1. Zr5Si3 on ZnO(0001): r²SCAN interfacial energy per unit area (γ<sub>int</sub>) -3.15 J m⁻²
2. ZrIr2 on GaN(0001): r²SCAN interfacial energy per unit area (γ<sub>int</sub>) 1.09 J m⁻²
3. YPt2 on c-BN(001): r²SCAN interfacial energy per unit area (γ<sub>int</sub>) 3.17 J m⁻²
4. α-FeSi<sub>2</sub> in contact with Ga<sub>2</sub>AsSb(001): r²SCAN interfacial energy per unit area (γ<sub>int</sub>) 1.87 J m⁻²
5. yttrium antimonide in contact with InAlAs<sub>2</sub>(110): r²SCAN interfacial energy per unit area (γ<sub>int</sub>) -0.36 J m⁻²
6. Sc on diamond(001): r²SCAN interfacial energy per unit area (γ<sub>int</sub>) 0.99 J m⁻²
7. platinum silicide in contact with silicon(001): r²SCAN interfacial energy per unit area (γ<sub>int</sub>) 0.83 J m⁻²
8. ScIr in contact with β-Ga<sub>2</sub>O<sub>3</sub>(-201): r²SCAN interfacial energy per unit area (γ<sub>int</sub>) -1.03 J m⁻²
9. Pd<sub>3</sub>B in contact with gallium nitride (0001): r²SCAN interfacial energy per unit area (γ<sub>int</sub>) 1.40 J m⁻²
10. LaIr<sub>5</sub> in contact with InGaP<sub>2</sub>(001): r²SCAN interfacial energy per unit area (γ<sub>int</sub>) -0.83 J m⁻²
11. TiS on 6H-SiC(000-1): r²SCAN interfacial energy per unit area (γ<sub>int</sub>) 1.28 J m⁻²
12. barium in contact with boron arsenide (110): r²SCAN interfacial energy per unit area (γ<sub>int</sub>) -1.11 J m⁻²
13. MgRh on ZnO(0001): r²SCAN interfacial energy per unit area (γ<sub>int</sub>) -0.18 J m⁻²
14. HfSi2 on InP(110): r²SCAN interfacial energy per unit area (γ<sub>int</sub>) -0.22 J m⁻²
15. Gd3Si5 on AlSb(110): r²SCAN interfacial energy per unit area (γ<sub>int</sub>) 0.05 J m⁻²
16. NbIr<sub>3</sub> in contact with 4H-SiC(0001): r²SCAN interfacial energy per unit area (γ<sub>int</sub>) 1.28 J m⁻²
17. YIr<sub>2</sub> in contact with diamond(001): r²SCAN interfacial energy per unit area (γ<sub>int</sub>) 4.19 J m⁻²
18. rhodium in contact with 4H-SiC(0001): r²SCAN interfacial energy per unit area (γ<sub>int</sub>) -0.27 J m⁻²
19. NbPd<sub>3</sub> in contact with zinc oxide (10-10): r²SCAN interfacial energy per unit area (γ<sub>int</sub>) 0.81 J m⁻²
20. Pt<sub>3</sub>In in contact with zinc sulfide (001): r²SCAN interfacial energy per unit area (γ<sub>int</sub>) 1.05 J m⁻²
21. NbRh<sub>3</sub> in contact with gallium arsenide (110): r²SCAN interfacial energy per unit area (γ<sub>int</sub>) 0.61 J m⁻²
22. HfGa3 on ZnO(10-10): r²SCAN interfacial energy per unit area (γ<sub>int</sub>) -1.03 J m⁻²
23. ScNi in contact with silicon(111): r²SCAN interfacial energy per unit area (γ<sub>int</sub>) -0.60 J m⁻²
24. ruthenium aluminide in contact with germanium(001): r²SCAN interfacial energy per unit area (γ<sub>int</sub>) 0.97 J m⁻²
25. Ru<sub>2</sub>Si in contact with silicon(110), with Sb segregation: r²SCAN interfacial energy per unit area (γ<sub>int</sub>) -0.16 J m⁻²
26. copper(II) sulfide in contact with silicon(111): r²SCAN interfacial energy per unit area (γ<sub>int</sub>) -0.47 J m⁻²
27. V<sub>3</sub>Pt in contact with c-BN(110): r²SCAN interfacial energy per unit area (γ<sub>int</sub>) 3.55 J m⁻²
28. Pt2Sn3 on ZnO(000-1): r²SCAN interfacial energy per unit area (γ<sub>int</sub>) 1.13 J m⁻²
29. Yb<sub>3</sub>Si<sub>5</sub> in contact with zinc oxide (000-1): r²SCAN interfacial energy per unit area (γ<sub>int</sub>) -2.96 J m⁻²
30. dysprosium in contact with indium arsenide (001): r²SCAN interfacial energy per unit area (γ<sub>int</sub>) -3.32 J m⁻²
31. nickel monoaluminide in contact with O-terminated diamond(110): r²SCAN interfacial energy per unit area (γ<sub>int</sub>) -2.02 J m⁻²
32. yttrium diboride in contact with 4H-SiC(000-1): r²SCAN interfacial energy per unit area (γ<sub>int</sub>) 1.74 J m⁻²